First-principles data

According to r2SCAN+rVV10, the reaction CH3O3S* + H2 → MeSO3H + H* at a full inhibitor layer of methanesulfonic acid (bound by MeSO3H + OH* → CH3SO3* + H2O; 3.6 per nm²) on amorphous Al₂O₃ with 7.2 OH/nm² (1.11 nm² of surface per supercell) (remark: one patch of a glass that a learned potential made; the reference surface relaxed to a lower form; the slab has a lower form) has a q_Bader of the reacting Al atom at the transition state of 2.56 e.

According to r2SCAN+rVV10, the reaction O-AlEt2* + H2O + H2O → O-AlEt(OH)* + C2H6 + H2O (co-reactant's ligand exchange; following O-H* + AlEt3 → O-AlEt2* + C2H6; the grafted Al is bonded to one O and one OH of the surface) on OH-terminated α-cristobalite SiO₂(101), 4.9 single SiOH/nm² (slab model with a 1.63 nm² lateral cell) has a Bader charge of reacting Al (TS) of 2.48 e and a Bader charge of reacting C (TS) of -0.69 e.

According to r2SCAN+rVV10, the etch step CH3Cl(g) → CH3 (on 1 Al and 1 N) + Cl (on 1 Al) (CH3Cl breaking its C-Cl bond) on clean AlN(10-10) (simulation box with 0.93 nm² in-plane area) (remark: charges from the smooth valence density) has a QTAIM charge of the reacting Al atom in the transition state of 2.39 e, a QTAIM charge of the reacting N atom in the transition state of -2.15 e, a QTAIM charge of the reacting C atom in the transition state of -0.02 e and a QTAIM charge of the reacting Cl atom in the transition state of -0.61 e.